L10 FeNi(1 1 0) surface, 5.2 Å thick by PBE -> density of electronic states g(E) within roughly 0.2 eV on either side of the Fermi level 0.966 states/eV per atom, spin polarization ratio near the Fermi energy -65.75 %, highest spin moment of any atom 2.929 Bohr magnetons